Computed values

[r²SCAN] Br1 F3 Pd1 Rb2 (Amm2): calculated density = 4.35 g/cm3, E_hull (compound itself excluded from the hull) = -6 meV atom⁻¹, atomisation energy per atom = 3.49 eV per atom
[r2SCAN+D3] MgBr2·9H2O (C2/c): magnetization M = 0.0 Bohr magnetons per atom